Simulation summary

Mo2ZnN (P63mc) | r2SCAN | enthalpy of formation: -0.20 eV/atom
Tl4AgInTe4 (I222, #23) | PBEsol | enthalpy of formation: -0.20 eV/atom
TlAcSe2 (P63/mmc) | r²SCANh | enthalpy of formation: -1.71 eV/atom
Ag3Mn2F7 (I4/mmm, #139) | r²SCAN+U | enthalpy of formation: -1.99 eV/atom